First-principles data

At the r2SCAN+U level, Li4Ni3SnO8 (C2/m) shows a magnetic moment per atom of 0.25 Bohr magnetons per atom. At the r²SCAN level, CsInSn2Se6 (P1) shows a magnetic moment per atom of 0.00 Bohr magnetons per atom. According to r²SCAN, La5Ni2Sn (Fmmm) has a magnetic moment per atom of 0.00 Bohr magnetons per atom. At the r2SCAN+U level, Sr2MnReO6 (R-3) shows a magnetic moment per atom of 0.40 Bohr magnetons per atom. Measurements on Sr2MnReO6 (double perovskite, P21/c) find a saturation moment per atom of 0.28 μB (4.2 K, at 5 T). According to r2SCAN0, LuGaF6 (Fm-3m) has a magnetic moment per atom of 0.00 Bohr magnetons per atom. According to r²SCAN, 1T-NbS2 (P-3m1) has a magnetic moment per atom of 0.00 Bohr magnetons per atom. According to r2SCAN+U, ZrMoI2Br4 (C2/m) has a magnetic moment per atom of 0.25 Bohr magnetons per atom. At the GGA-PBE level, Cs2FeAlO4 (Pmn21) shows a magnetic moment per atom of 0.00 Bohr magnetons per atom. According to r²SCAN, Mg2I2O9 (Cm) has a magnetic moment per atom of 0.00 Bohr magnetons per atom. According to r2SCAN+U, NaGdTiGeO6 (Pc) (remark: the magnetic order is undecided) has a magnetic moment per atom of 0.70 Bohr magnetons per atom. According to r²SCAN, OsO3 (Pm-3m) has a magnetic moment per atom of 0.00 Bohr magnetons per atom. According to r²SCAN, Zr3VAs5 (P63/mcm) has a magnetic moment per atom of 0.00 Bohr magnetons per atom. According to r2SCAN+rVV10, Mg5O4Te (P4/nmm) has a magnetic moment per atom of 0.00 Bohr magnetons per atom. According to r²SCAN, Ba2CuTcO6 (Fm-3m) (remark: the magnetic order is undecided) has a magnetic moment per atom of 0.00 Bohr magnetons per atom. According to r2SCAN+rVV10, CsBaSb (P4/nmm) has a magnetic moment per atom of 0.00 Bohr magnetons per atom. At the r2SCAN+U level, KTiCl2F2 (Cmmm) shows a magnetic moment per atom of 0.00 Bohr magnetons per atom. According to r²SCAN, LiAlH4 (Cc) has a magnetic moment per atom of 0.00 Bohr magnetons per atom. According to GGA-PBE, Ba3BiN (P63/mmc) has a magnetic moment per atom of 0.00 Bohr magnetons per atom. At the r2SCAN+rVV10 level, TlAuI4 (P21/c) shows a magnetic moment per atom of 0.00 Bohr magnetons per atom. According to r2SCAN+rVV10, RaThBr6 (C2/c) has a magnetic moment per atom of 0.00 Bohr magnetons per atom. According to r²SCAN, CsRbPd2F6 (Fm-3m) has a magnetic moment per atom of 0.00 Bohr magnetons per atom. At the r²SCAN level, CaEu4Cl4F6 (I4/mmm) (remark: the magnetic order is undecided) shows a magnetic moment per atom of 1.87 Bohr magnetons per atom. According to r2SCAN+U, LuFeO2(OH)2 (Cc) has a magnetic moment per atom of 0.00 Bohr magnetons per atom. According to r²SCAN, NaEuAu5Si3 (P4mm) has a magnetic moment per atom of 0.70 Bohr magnetons per atom.